According to r2SCAN+rVV10, Ga2HfCl6 (No. 162) has an effective hole mass parallel to the ab plane of 0.52 m₀ and an effective mass of holes in the c direction of 4.0 m₀. According to r2SCAN+U, Ac2ScCrO6 (No. 14) has an effective mass of holes along c* of 3.4 m₀, a hole effective mass along b of 6.8 m₀ and a hole effective mass along [100] of 6.8 m₀. At the r2SCAN+rVV10 level, RbAg2NbBr8 (No. 2) shows an effective mass of holes at an angle of 21° to [1−1−1] of 0.51 m₀, an effective mass of holes in the [11−1] direction of 2.8 m₀ and an effective mass of holes at an angle of 22° to [1−11] of 8.5 m₀. According to r²SCAN, MgMnHfSe4 (No. 74) has a hole effective mass along [100] of 0.58 m₀, a hole effective mass along b of 0.98 m₀ and an effective mass of holes in the c direction of 3.1 m₀. At the r²SCAN level, RbCoTiS3 (No. 11) shows a hole effective mass along b of 2.2 m₀, an effective mass of holes at an angle of 2° to [101] of 4.8 m₀ and an effective mass of holes at an angle of 8° to [10−1] of 36 m₀. At the r²SCAN level, juangodoyite Na2Cu(CO3)2 (No. 14) shows a hole effective mass along b of 2.4 m₀, an effective mass of holes at an angle of 7° to [101] of 3.4 m₀ and an effective mass of holes at an angle of 12° to [10−1] of 6.2 m₀. At the r2SCAN+U level, CdNi2AsO6 (P1) shows a hole effective mass at 5° from the normal to the ac plane of 2.8 m₀, a m_h at 3° to [001] of 5.7 m₀ and a hole mass 6° off the a-axis of 21 m₀. At the r²SCAN level, Ca7V3N9 (No. 11) shows a hole effective mass at 3° from the normal to the bc plane of 1.2 m₀, a m_h at 3° to [001] of 12 m₀ and a hole effective mass along b of 12 m₀. At the r²SCAN level, K4CdV5O15Cl (No. 75) shows an effective hole mass parallel to the ab plane of 9.7 m₀ and an effective mass of holes in the c direction of 2.5 m₀. According to r2SCAN+U, Ba3MnFe2O8 (No. 164) has an effective hole mass parallel to the ab plane of 4.7 m₀ and an effective mass of holes in the c direction of 6.3 m₀. At the r²SCAN level, cesium tetratellurite (Cs2Te4O9) (No. 122) shows an effective hole mass parallel to the ab plane of 3.2 m₀ and an effective mass of holes in the c direction of 12 m₀. At the r²SCAN level, SrAcNpN4 (No. 107) shows an effective hole mass parallel to the ab plane of 1.4 m₀ and an effective mass of holes in the c direction of 3.0 m₀. According to r2SCAN+rVV10, KCuSbCl6 (No. 1) has a m_h at 14° to [001] of 4.7 m₀, an effective mass of holes at an angle of 24° to [111] of 6.5 m₀ and an effective mass of holes at an angle of 21° to [1−11] of 15 m₀. According to r2SCAN+rVV10, Cs3K3HgCl8 (No. 166) has an effective hole mass parallel to the ab plane of 19 m₀. According to r2SCAN+rVV10, C14H12InN5O8 (No. 41) has a hole effective mass along [100] of 5.6 m₀, an effective mass of holes in the c direction of 5.8 m₀ and a hole effective mass along b of 22 m₀. According to r²SCAN, Sr3UO2(TeO3)4 (No. 15) has an effective mass of holes at an angle of 5° to [101] of 5.5 m₀, a hole effective mass along b of 14 m₀ and a m_h at 25° to [001] of 17 m₀. According to r2SCAN+rVV10, CaGeSe2 (No. 6) has a hole effective mass along b of 0.29 m₀, a hole mass 16° off the a-axis of 0.31 m₀ and a hole effective mass m_h* at 16° from the (001) normal of 0.64 m₀. At the r²SCAN level, lead bismuth niobate (PbBi2Nb2O9) (No. 139) shows an effective hole mass parallel to the ab plane of 0.58 m₀. At the r²SCAN level, Ga3PSe3 (No. 31) shows a hole effective mass along [100] of 0.34 m₀ and an effective mass of holes in the c direction of 2.1 m₀. At the r2SCAN+rVV10 level, KIn2AlCl6 (No. 164) shows an effective hole mass parallel to the ab plane of 1.1 m₀. At the r²SCAN level, LiBa3Ru2O9 (No. 63) shows an effective mass of holes in the c direction of 3.3 m₀, a hole effective mass along [100] of 3.7 m₀ and a hole effective mass along b of 20 m₀. According to r²SCAN, cadmium zinc thiocyanate (CdZn(SCN)4) (No. 82) has an effective hole mass parallel to the ab plane of 13 m₀ and an effective mass of holes in the c direction of 6.8 m₀. At the r²SCAN level, CuMg14ZnO16 (Pmmm) shows a hole effective mass along [100] of 2.0 m₀ and an effective mass of holes in the c direction of 8.0 m₀. According to r2SCAN+U+rVV10, CdMn2Br6 (P-31m) has an effective hole mass parallel to the ab plane of 2.4 m₀.